First-principles data

## PtBiSb (R3, No. 146), -0.5% biaxial strain in the (0001) plane
r2SCAN meta-GGA results
density of states within about 0.4 eV of the Fermi level: 0.235 states/eV per atom
energy relative to the unstrained cell: 0.544 meV/atom
mean in-plane stress, positive in tension: -0.766 GPa

## InSc<sub>3</sub>O<sub>6</sub> (Pm, No. 6)
DFT (PBE) results
calculated smallest direct gap: 2.713 eV